| Formula | Space group | Case | Theory | Result |
|---|---|---|---|---|
| ScSeS(001) surface | #12 | film 20.2 angstroms in thickness | WC | theoretical electronic band gap 0.44 eV |
| La2PdGa10 | I4/mmm | (101) surface, 8.6 Å film | r²SCAN | vacuum work function 4.16 eV |